When Ga3P2As (P63mc) is calculated with M08-SO, the calculated widest DOS gap near the Fermi level E_F is 3.679 eV and the calculated energy of the lowest unoccupied state relative to the highest occupied state is 3.679 eV. When the (101) face of Ti2Co (I4/mmm) (11.3 Å thick layer) is calculated with DFT (r2SCAN) (remark: doubtful), the E_vac − E_F is 3.05 eV. We ran PET-OMAD-S (machine-learned potential) on a neutral Cl-on-Ge antisite in a sheet of Y2GeCl2 (45-atom supercell, elemental reference states) and found that its formation energy is -1.52 eV. When the (0001) surface of MgNi2Cu3 (R-3m) (18.8 Å film) is calculated with r2SCAN+rVV10, the surface energy per unit area is 1.48 J m-2.